rev-vdW-DF2 run on Cp adsorbed on N/Ti-terminated TiN(100) finished: shortest bond from adsorbate C to surface Ti = 2.66 Å, longest C-C bond length within the adsorbate = 1.43 Å